HSE06 run on 4H-silicon carbide, Mg-on-Si substitution paired with an O interstitial (Mg_Si–O_i), 4H polytype, charge +1, spin 1/2, on the quasi-cubic site of Si, about C1 symmetry, nucleus: C with 3 Si at 1.82 to 1.83 Å and 1 Mg at 2.02 Å, 3.52 Å from the atom with the most spin finished: ¹³C hyperfine tensor eigenvalue with the smallest absolute value = -0.01 MHz, middle principal component of the carbon-13 HFC tensor (ordered by magnitude) = -0.16 MHz, principal ¹³C hyperfine coupling constant of largest magnitude = 24.8 MHz, core spin-polarisation contribution to the ¹³C Fermi contact term = -9.38 MHz
HSE06 run on diamond (carbon), Ge at a substitutional site paired with a monovacancy (GeC–VC), charge -1, spin 1/2, about C2h symmetry, nucleus: C with 3 C at 1.50 to 1.53 Å and 1 Ge at 2.02 Å, with the most spin, mean of 4 alike finished: ¹³C hyperfine tensor eigenvalue with the smallest absolute value = 60.1 MHz, middle principal component of the carbon-13 HFC tensor (ordered by magnitude) = 60.7 MHz, principal ¹³C hyperfine coupling constant of largest magnitude = 127 MHz, core spin-polarisation contribution to the ¹³C Fermi contact term = -24.9 MHz